aqueous reaction HF + [SiF3(OAl(OH)3)]⁻ → SiF4 + [Al(OH)4]⁻, undissociated species, c = 1 mol/L, pure H2O as implicit solvent only by ωB97M-V/C-PCM//B3LYP-D4 (remark: checked against only a few measurements; continuum solvation is poor at so high a charge) => Gibbs energy of reaction at 25 °C 38.6 kJ/mol
Mo(110)-(2×1)-O with O in threefold hollows at half-monolayer coverage, band of the antisymmetric C-H stretch of CH3 bonded to N (3 modes per cell) at the reacting site after the step SiMe3(NMe2) → SiMe3* + NMe2*, in-plane cell area of 1.1 nm² by rev-vdW-DF2 (remark: such values missed their lab check in r2SCAN+rVV10; the product may have lower forms) => harmonic wavenumber (intensity-weighted mean) 2979 cm-1
amorphous oxide of In and Zn in the atomic ratio 1:3, O atom (bonded to 1 In and 3 Zn; 2.95 Å from the defect) at an O vacancy holding one H (charge +1; as H on metal; the missing O was bonded to 1 In and 3 Zn; nearest metals Zn at 1.8 Å, Zn at 2.0 Å, In at 2.4 Å, Zn at 2.5 Å and Zn at 3.0 Å) by r²SCAN (remark: not checked against measurements; a learned potential made the glass; without the cell's charged background, about 0.2 eV higher per unit of positive charge; with the core hole its sign may differ) => initial-state O 1s binding-energy shift (relative to its element's mean in the defect-free film) 0.33 eV, initial-state O 1s binding-energy shift (relative to the same atom without the defect) 0.18 eV
amorphous InGaZnO_x (In/Ga/Zn molar ratio 1/4/1), O atom (bonded to 1 In and 2 Ga; 3.44 Å from the defect) at interstitial H (charge -1; as a hydroxyl; nearest metals Ga at 2.5 Å, Ga at 2.7 Å, In at 2.7 Å, In at 2.7 Å and Zn at 2.8 Å) by r²SCAN (remark: not checked against measurements; a learned potential made the glass; metals trap two of the electrons, and in HSE06 such forms are almost never as stable as charge +1; includes a lasting rearrangement of the glass; without the cell's charged background, about 0.2 eV higher per unit of positive charge; with the core hole its sign may differ) => initial-state O 1s binding-energy shift (relative to its element's mean in the defect-free film) 0.33 eV, initial-state O 1s binding-energy shift (relative to the same atom without the defect) -0.55 eV
amorphous InGaZnO_x (In/Ga/Zn molar ratio 2/3/1), O atom (bonded to 1 In, 1 Ga and 1 Zn; 3.12 Å from the defect) at an O vacancy (charge 0; the missing O was bonded to 1 In and 2 Ga; nearest metals Ga at 1.6 Å, In at 1.7 Å, Ga at 2.8 Å, Ga at 3.2 Å and Ga at 3.6 Å) by LAK on r2SCAN geometries (remark: such values missed their lab check; a learned potential made the glass; includes a lasting rearrangement of the glass) => quadrupole coupling C_Q of ¹⁷O 4.88 MHz
amorphous InGaZnO_x (In/Ga/Zn molar ratio 3/2/1), O atom (bonded to 3 In, 1 Ga and 1 Zn at 1.96 to 2.47 Å), defect-free quenched configuration #4 by r²SCAN (remark: such values missed their lab check; a learned potential made the glass) => quadrupole coupling C_Q of ¹⁷O -2.44 MHz, field-gradient asymmetry η 0.44
TiSi2 (Fddd), P on Si's site near Si on Ti's site, lattice parameters ordered a < b < c by RPBE + defect scattering theory (remark: not checked against measurements; another form has nearly the same energy) => residual resistivity in the dilute limit (averaged over directions) 26.3 μΩ cm per at.%
bare monoclinic HfO2(001), O atom (bonded to C, and to Hf of the surface) of intact adsorbed CO2, coverage 0.95 per nm² by PBEsol ΔSCF on r2SCAN+rVV10 geometries (remark: its lab check passed, but had no case like this; the surface is metastable, as it has a lower form) => core-level O 1s binding energy (from the vacuum level of the adsorbate-free surface, calibrated to one measured line) 538.04 eV, core-level O 1s binding-energy shift (relative to the substrate's own line) 1.86 eV
LaAlO3 (amorphous), reaction La-O + CH3OH → La-OCH3 + H-O of one molecule with one La-O bond, at one representative 2.64 Å La–O bond, attacked La coordinated by 7 O, leaving O by 2 Al and 1 La at 92° and 113° to that bond by PBE0-D3(BJ) on r2SCAN+rVV10 geometries (remark: the same calculation in r2SCAN+rVV10 missed its lab check on reaction energies; a learned potential made the glass; other bonds change too; the search is unsure in glasses with a metal; the attacked bond doesn't fully break) => reaction energy (from the free gas and the empty glass, negative if favourable) 2.11 eV
a single Mn adatom on bare InP(110) by rev-vdW-DF2 (remark: the same calculation in r2SCAN+rVV10 missed its lab check on barriers; the adatom is metastable, as it's lower once it enters or rearranges the surface; it may sink or react before it hops) => hopping diffusion barrier in the second easiest direction 1.138 eV
reconstructed fluorinated h-La2O3(0001) with F, after adsorption of 5.0 HF per nm², surface area of 1.20 nm² per cell by RPBE//r2SCAN+rVV10 (remark: a rebuilt layer, which a real surface needn't reach) => shift of the vacuum level from the unmodified surface (against the potential deep in the slab) -0.53 eV
gas-phase dipolar dissociation e⁻ + CoCl2·THF → CoCl·THF⁺ + Cl⁻ + e⁻, thf: tetrahydrofuran by B2GP-PLYP-D3(BJ)//ωB97X-D3(BJ) (remark: not checked against measurements) => thermochemical threshold energy at 0 K 7.15 eV
4H-SiC (P63mc), V_Si-H_i complex, energetically preferred configuration in each charge state by HSE (remark: the spin is unsure; not checked against measurements) => transition level above the valence band top at a hydrostatic volume change of -1.5% (0/-1) 1.403 eV, transition level above the valence band top at a hydrostatic volume change of +1.5% (0/-1) 1.447 eV, transition level above the valence band top at -2% biaxial strain in the (001) plane (0/-1) 1.270 eV, transition level above the valence band top at +2% biaxial strain in the (001) plane (0/-1) 1.415 eV, transition level above the valence band top at -1% strain under uniaxial stress along [100] in the most favourable orientation (0/-1) 1.351 eV, transition level above the valence band top at +1% strain under uniaxial stress along [100] in the most favourable orientation (0/-1) 1.419 eV
Al2O3 on InGaZnO4 (both amorphous), W on Ga's site with added H (charge +4; 6.7 Å into the amorphous InGaZnO4 from the interface; nearest its centre are O at 1.0 Å, H at 1.9 Å and W at 1.9 Å) in a stack by PBEsol on HSE06 geometries (remark: atoms' shifts narrowly missed their lab check; one small model of the interface; includes a wider rearrangement of the stack) => initial-state O 1s binding-energy shift caused by the defect (one atom 1.0 Å from the defect's centre) -0.09 eV, initial-state O 1s binding-energy shift caused by the defect (one atom 1.9 Å from the defect's centre) 0.99 eV, initial-state Zn 2p binding-energy shift caused by the defect (one atom 2.5 Å from the defect's centre) 0.87 eV, initial-state O 1s binding-energy shift caused by the defect (one atom 2.6 Å from the defect's centre) 0.80 eV, initial-state In 3d binding-energy shift caused by the defect (one atom 2.7 Å from the defect's centre) 0.36 eV, initial-state O 1s binding-energy shift caused by the defect (one atom 2.7 Å from the defect's centre) 0.57 eV
Ir(111) (clean), band of the umbrella of CH3 bonded to N (mixed with the antisymmetric deformation of CH3 bonded to Si; 2 modes per cell) at the reacting site before the step SiMe3* → SiMe2* + Me* (earlier: SiMe3(NMe2) dissociates at its bond to NMe2), in-plane cell area of 1.0 nm² by GGA-PBEsol (remark: not checked against measurements) => infrared intensity (per cell, field normal to the surface) 6.0 km/mol
wet-etch cleavage of the Si-C bond of SiF3-CH2Cl by HF in water (cluster stand-in for an as-deposited or plasma-exposed low-k film), microsolvated by 3 extra waters, 1 mol/L etchant, associative route by ωB97M-V/SMD//B3LYP-D4 (remark: this method missed its lab check) => electronic energy of the reactant complex relative to the separated reactants -20.0 kJ/mol, electronic energy of the first transition state relative to the separated reactants (Si-F forms, Si-O forms and H transfer) -0.3 kJ/mol, electronic energy of the intermediate relative to the separated reactants (adduct) -40.1 kJ/mol, electronic energy of the second transition state relative to the separated reactants (Si-C breaks and H transfer) 62.6 kJ/mol, electronic energy of the product complex relative to the separated reactants -151.8 kJ/mol
amorphous InGaZnO_x (In/Ga/Zn molar ratio 1/2/1), O atom (bonded to 1 In, 1 Ga and 1 Zn; 3.94 Å from the defect) at interstitial H (charge -1; as a hydroxyl; nearest metals In at 2.6 Å, In at 2.6 Å, Ga at 2.7 Å, Ga at 2.8 Å and Ga at 3.0 Å) by r²SCAN (remark: such values missed their lab check; a learned potential made the glass; metals trap two of the electrons, and in HSE06 such forms are almost never as stable as charge +1; includes a lasting rearrangement of the glass) => quadrupole coupling C_Q of ¹⁷O -4.65 MHz, field-gradient asymmetry η 0.63
antipolar orthorhombic (Pbca) Hf0.5Zr0.5O2 co-doped with 9.38 cat.% Al and 9.38 cat.% V, σ = 0, single SQS configuration, Hf13Zr13Al3V3O64 by r2SCAN+rVV10 (remark: not checked against measurements) => calculated band gap (counting any defect levels) 2.06 eV
Ta substituted for a single top-layer atom at the (0001) face of ferromagnetic Co by RPBE on rescaled rev-vdW-DF2 geometries (remark: the same calculation in rev-vdW-DF2 missed its lab check on pure metals) => substitution energy (Ta taken from solid Ta, Co returned to ferromagnetic solid Co) 0.17 eV, segregation energy (from the like site 4.0 Å deep, negative if this site is favored) 0.08 eV
diamond cubic Si (Fd-3m), Al on Si's site next to interstitial O, net spin 1 μB at charge 0 and 0 μB at charge -1 by HSE06 + one-dimensional multiphonon theory (remark: one charge is never the lowest (negative U); from an extrapolated curve; other routes probably dominate; such values missed their lab check badly, and real capture can be far faster) => direct multiphonon capture cross-section at 300 K (electron capture at charge 0) 4.8e-20 cm², direct multiphonon capture cross-section at 150 K (electron capture at charge 0) 4.5e-22 cm², direct multiphonon capture cross-section at 450 K (electron capture at charge 0) 8.6e-19 cm², direct multiphonon capture coefficient at 300 K (electron capture at charge 0) 9.9e-13 cm³/s, activation energy of the capture cross-section near 300 K (electron capture at charge 0) 0.19 eV
Si/Ti-terminated TiSi(210) with C in a subsurface interstitial position, axes b < c < a, 1.0 C atoms/nm², most stable site 2.15 to 4.3 Å deep by RPBE on rescaled rev-vdW-DF2 geometries (remark: the same calculation in rev-vdW-DF2 missed its lab check on pure metals) => absorption energy (C taken from gaseous CH4 minus 2 H2, negative if exothermic) 2.73 eV, energy relative to C on the surface 0.15 eV
interstitial hydrogen in amorphous tin zinc oxide (Sn:Zn = 1:2), 154-atom cell, configuration 3 by HSE06 (relaxed in HSE06) + transition-state theory with r2SCAN prefactors (remark: a learned potential made the glass; the activation energy is too high, to judge by measurements on In-Ga-Zn oxides) => activation energy of the defect's diffusivity (charge +1, 100 to 400 °C) 1.17 eV, log10 of the diffusivity's Arrhenius prefactor in cm²/s (charge +1, 100 to 400 °C) -1.5
ZrSiO4 (I41/amd), Br migration by the interstitial mechanism, path: the lowest for long-range travel along one line, charge +1 by r²SCAN (remark: a rival form or path lies close; not checked against measurements) => lowest principal value of the saddle's elastic dipole less the ground state's orientation average (positive if it expands the crystal) -6.8 eV, middle principal value of the saddle's elastic dipole less the ground state's orientation average (positive if it expands the crystal) 0.3 eV, highest principal value of the saddle's elastic dipole less the ground state's orientation average (positive if it expands the crystal) 19.7 eV
lone Mg ad-atom directly on TaC(100), with no layer in between by r2SCAN+rVV10 (remark: this method missed its lab check on metal adatoms) => adsorption energy from the free atom (negative if bound) -1.255 eV